First-principles data

Compound	Case	Method	Mean distance from H to 2 Zn neighbours (for the defect's H, 64-site cell, one k-point) [Å]
cubic zinc sulphide	H_i–Va_S pair, charge state +1, C_2v symmetry	RPBE at r²SCAN's lattice	1.786